| Formula | Case | Functional | Remark | Result |
|---|---|---|---|---|
| B on Si's site near the interface of SiO2 on Si(001) (model 3) | 1.8 Å into the Si from interface 1 | HISS | one site in one model; shallow levels aren't counted; includes a wider rearrangement of the stack | stable defect charge at EF − EV = 0, with EV that of Si 1 e; q at EF = E_CBM of Si -1 e |
| antiparallel MgBr2/SnSe2 heterobilayer with AbC AcB stacking (MgBr2 on top) | sites lettered from the bottom, anions in capitals, strained to a common lattice | rev-vdW-DF2 | not checked against measurements; sensitive to the choice of valence shells | interlayer gap Δz between the interfacial atomic planes 3.221 Å |